The etch step (*Si)2SiCl2 + Cl(g) → (*Si)SiCl3 + *Si• (Cl• breaking the Si-Si back bond; once the site has reacted with 1 Cl2) on Si(111):Cl with one Cl per top Si (1.15 nm² surface cell) was studied in r2SCAN+rVV10 (remark: an adsorbed atom starts beneath the surface; includes the strain of a crowded layer), where its interatomic Si-Cl distance in the activated complex (bond made by the reaction) equals 2.77 Å, its Si-Si distance at the transition state, a bond that the reaction breaks equals 2.52 Å and its lower limit of the imaginary vibrational frequency at the transition state equals 210 cm-1.